[r²SCAN+U] WNi2O5 (Cc, no. 9): cell volume per atom = 10.8 A^3/atom
[r²SCAN+U] Ir2NiO5 (Pnnm, no. 58): cell volume per atom = 10.5 A^3/atom